DFT results

orthorhombic GeN2Zn in Pna2_1, #33, calculated at 600 K by DFT (r2SCAN) -> κph 28 W/m-K, kL (no isotope scattering) 29 W/m-K, lattice thermal conductivity of a polycrystal with 100 nm grains 11 W/m-K, thermal diffusivity of the lattice 8.4 mm²/s, volumetric heat capacity at constant volume 3.30 MJ/(m³ K), heat-capacity-weighted anharmonic phonon linewidth as a percentage of frequency 1.6
Ag2AsPS4 in P1, #1, calculated at 300 K by r2SCAN+rVV10 -> 50% quantile of the κL-weighted phonon frequency distribution for a 100 nm grain size 31 1/cm, 90% quantile of the κL-weighted phonon frequency distribution for a 100 nm grain size 96 1/cm